Calculated properties

Crystal; Space group; Case; Method; Result
tetragonal Hf₃NbC₄; No. 123; -; WC; near-Fermi-level density of states (DOS, window half-width ≈ 0.2 eV) 0.212 states/eV per atom
ZrNi2Si2; I4/mmm; +2.4% biaxial strain in the (001) plane; r2SCAN; "near-Fermi-level density of states (DOS, window half-width ≈ 0.2 eV) 0.497 states/eV per atom; E(ε) − E(0) 11.22 meV/atom; average in-plane stress (σ_xx + σ_yy)/2 (tensile > 0) 5.234 GPa"
orthorhombic NbAuLi; No. 67; at 12 GPa; HSE06; near-Fermi-level density of states (DOS, window half-width ≈ 0.2 eV) 0.390 states/eV per atom
triclinic Ti₄Ta₄CrMo; No. 2; biaxially strained by -2.4% in the (001) plane; HSE06; "near-Fermi-level density of states (DOS, window half-width ≈ 0.2 eV) 0.848 states/eV per atom; E(ε) − E(0) 17.61 meV/atom; average in-plane stress (σ_xx + σ_yy)/2 (tensile > 0) -7.236 GPa"
W3Cr; Cmmm; -; r2SCAN-L; "near-Fermi-level density of states (DOS, window half-width ≈ 0.2 eV) 0.561 states/eV per atom; mean magnitude of the group velocity on the Fermi surface 5.688 10⁵ m/s"
SnGe4; R3m; at 3 GPa; PBEsol; near-Fermi-level density of states (DOS, window half-width ≈ 0.2 eV) 0.051 states/eV per atom
Au3Sn; Pmmn; -; LDA; near-Fermi-level density of states (DOS, window half-width ≈ 0.2 eV) 0.250 states/eV per atom
Pd5GaP; P4/mmm; -; rev-vdW-DF2; near-Fermi-level density of states (DOS, window half-width ≈ 0.2 eV) 0.122 states/eV per atom